{"formula": "zinc-blende InP", "case": "oxygen-oxygen pair (O_{P}–O_{P}), charge +1, spin 1/2, about Cs symmetry, nucleus: P with 4 In at 2.56 to 2.57 Å, 6.65 Å from the atom with the most spin, mean of 2 alike", "xc": "DD-PBE0 on HSE06 geometries", "remark": "this charge is never the stable one; the isotropic part lacks core polarization", "³¹P Fermi contact hyperfine constant [MHz]": 12.7, "³¹P anisotropic hyperfine coupling constant b (A∥ = a + 2b) [MHz]": 4.11}
{"formula": "gas-phase abstraction reaction of TaI5 with GeH3 to give TaI4 and GeH3I", "xc": "ωB97X-D3(BJ)", "internuclear separation of the reacting Ta–I bond in the first reactant [Å]": 2.61, "MBO(Ta–I) for the reacting bond in the first reactant": 1.26, "Hirshfeld charge of Ta in the first reactant [e]": 0.34}
{"formula": "aqueous reaction of water with the SnO2 model cluster Sn(OH)F2-OSn(OH)3 that breaks the Sn–O bond", "case": "hydrolytic cleavage in neat water with 3 additional explicit waters", "xc": "LC-ωPBE-D3(BJ)/SMD//B3LYP-D4", "remark": "this method missed its lab check; includes the metal's uptake of water; the metal may hold too few waters; forms with a further bridge, which can be much lower, were left out", "reactant-complex free energy at 25 °C, referenced to the free reactants [kJ mol⁻¹]": -143.5, "ΔGTS relative to the free reactants for Sn–O bond scission at 25 °C [kJ mol⁻¹]": -90.5, "Gibbs free energy of the product complex relative to the separated reactants at 25 °C [kJ mol⁻¹]": -114.1}
{"formula": "α-Al2O3", "case": "hydrogen-zinc pair (H_{i}–Zn_{Al}), total spin moment of 1 μB in the -1 charge state and 0 μB in the -2 charge state", "xc": "DFT-r2SCAN", "remark": "one charge is never the lowest (negative U); the pair isn't bound at some charges; such values missed their lab check", "Franck–Condon energy EFC in final charge state -1, from the ground-state geometry of initial charge state -2 [eV]": 1.87, "Huang-Rhys parameter for charge state -1, from the relaxed geometry of charge state -2": 37, "1D effective phonon energy ħΩ, charge -1, -1/-2 CCD [meV]": 44, "Franck–Condon energy EFC in final charge state -2, from the ground-state geometry of initial charge state -1 [eV]": 2.01, "Huang-Rhys parameter for charge state -2, from the relaxed geometry of charge state -1": 35, "1D effective phonon energy ħΩ, charge -2, -1/-2 CCD [meV]": 51}
{"formula": "diamond-cubic Ge", "sg": "Fd-3m", "case": "S on Ge's site next to a vacancy of Ge, at the measured lattice, charge -1, spin 1/2, about Cs symmetry, nucleus: Ge with 3 Ge at 2.48 to 2.53 Å, with the most spin, mean of 2 alike", "xc": "PBEsol on HSE06 geometries", "remark": "probably depends on the cell's size; sensitive to the k-mesh", "net spin within the atom's Voronoi cell [electrons]": 0.117}
{"formula": "diffusion of the O self-interstitial along the (011) twin boundary in monoclinic HfO2", "case": "net charge -2 e", "xc": "DFT-r2SCAN", "remark": "this method missed its lab check; no finite-size charge correction; the two grains differ in potential", "migration energy barrier in the [100] direction [eV]": 1.09, "in-plane diffusion barrier normal to [100] [eV]": 1.09, "lowest-direction migration energy relative to bulk [eV]": 0.86}
{"formula": "non-crystalline Al2O3 layer over a non-crystalline InGaZn4O7 underlayer", "case": "Al atom (bonded to 5 O at 1.80 to 1.98 Å; 2.0 Å from the defect's centre; at the interface) at an O vacancy (charge +2; 0.1 Å into the amorphous Al2O3 from the interface) in a stack", "xc": "HSE06 ΔSCF", "remark": "atoms' shifts narrowly missed their lab check; one small model of the interface; includes a wider rearrangement of the stack; the frozen core made Al's shifts 12% off in test molecules", "Al 2p BE shift (reference: mean peak position inside the amorphous Al2O3, defect absent) [eV]": 1.06}
{"formula": "amorphous Ga-Zn-O with Ga:Zn = 1:2", "case": "O atom (neighbours Zn at 1.91 Å (which has 4 O), Ga at 1.95 Å (5 O), Zn at 2.01 Å (4 O), Zn at 2.02 Å (5 O)), pristine structure from quench run 4", "xc": "HSE06 ΔSCF on r2SCAN geometries", "remark": "not checked against measurements; a learned potential made the glass", "O 1s XPS binding energy shift vs. the mean over O atoms in the defect-free film [eV]": -0.54}